Calculated properties

rhombohedral LiNbO3 (No. 161), Ca_Nb center, 1-in-8 replacement
functional: r2SCAN
lattice constant a: 5.167 Å
lattice constant c: 14.14 Å
mean distance from the doped site to its 6 nearest neighbours: 2.269 Å
change in volume per atom: 3.262 %

Ca4IrO6 (No. 167), Sb_Ca center (8-fold site), 1-in-16 replacement
functional: r2SCAN
lattice constant a: 9.343 Å
lattice constant c: 11.12 Å
mean distance from the doped site to its 8 nearest neighbours: 2.517 Å
change in volume per atom: 0.677 %

CuBSSe (No. 24)
functional: HSE06
lattice constant a: 5.075 Å
lattice constant b: 5.283 Å
lattice constant c: 9.254 Å
density: 4.963 g/cm³
mean distance to the nearest neighbour: 2.069 Å
mean distance from Se to its 2 nearest neighbours: 2.076 Å

L12 AuCu3 (No. 221), Si_Au center, 1-in-8 replacement
functional: PBEsol
lattice constant a: 3.700 Å
mean distance from the doped site to its 12 nearest neighbours: 2.557 Å
change in volume per atom: -1.183 %

PbRu2TiO6 (No. 146), Sn_Pb center, 1-in-4 replacement
functional: r2SCAN
lattice constant a: 5.324 Å
lattice constant c: 14.20 Å
mean distance from the doped site to its 3 nearest neighbours: 2.050 Å
change in volume per atom: -1.138 %

CdZn4Se2Te3 (No. 8)
functional: PBEsol
lattice constant a: 21.92 Å
lattice constant b: 4.232 Å
lattice constant c: 5.986 Å

Mo2Ru3Ni (No. 156)
functional: r2SCAN
lattice constant a: 2.721 Å
lattice constant c: 12.89 Å
density: 11.12 g/cm³
mean distance to the nearest neighbour: 2.632 Å
shortest distance between two atoms: 2.570 Å

two-layer pseudowollastonite (CaSiO3), Pt_Si center (site 1 of 2), 1-in-6 replacement
functional: HSE06
lattice constant a: 12.24 Å
lattice constant b: 6.699 Å
lattice constant c: 10.67 Å
mean distance from the doped site to its 4 nearest neighbours: 1.942 Å
change in volume per atom: 1.754 %

TlF, film, in (010) orientation,, with a thickness of about 9 Å
functional: PBEsol
lattice constant a: 4.246 Å
lattice constant b: 4.965 Å
mean distance to the nearest neighbour: 2.447 Å
height between the outermost atoms: 6.269 Å

LaTa2Ru3 (No. 123)
functional: r2SCAN
lattice constant a: 3.154 Å
lattice constant c: 10.81 Å
density: 12.42 g/cm³
mean distance to the nearest neighbour: 2.733 Å
shortest distance between two atoms: 2.615 Å

SrPd2Ga5 (No. 71)
functional: r2SCAN
lattice constant a: 4.123 Å
lattice constant b: 7.219 Å
lattice constant c: 10.09 Å

FePdNi6 (P-6m2)
functional: r2SCAN
lattice constant a: 5.047 Å
lattice constant c: 4.104 Å

Th2Pd2In (P4/mbm)
functional: r2SCAN
lattice constant a: 7.895 Å
lattice constant c: 3.858 Å

InGa2Al3P6 (No. 115), Ge_Ga center, 1-in-4 replacement
functional: r2SCAN
lattice constant a: 3.936 Å
lattice constant c: 16.52 Å
mean distance from the doped site to its 4 nearest neighbours: 2.401 Å
change in volume per atom: 0.335 %

Au3Cu (No. 59), Ag_Au center (site 2 of 2), 1-in-24 replacement
functional: r2SCAN
lattice constant a: 4.678 Å
lattice constant b: 5.606 Å
lattice constant c: 4.929 Å
mean distance from the doped site to its 12 nearest neighbours: 2.842 Å
change in volume per atom: -0.039 %

TaNbCN (P3m1), Sb substituting for Ta (next to 6 C), 1 in 12
functional: r2SCAN
lattice constant a: 3.034 Å
lattice constant c: 16.54 Å
mean distance from the doped site to its 6 nearest neighbours: 2.308 Å
change in volume per atom: 0.998 %